First-principles data

With DFT-r2SCAN, we obtain for Mg2Zn7Sn2TeO16 (C222_1, no. 20) a net spin moment of 0.0 μ_B/atom.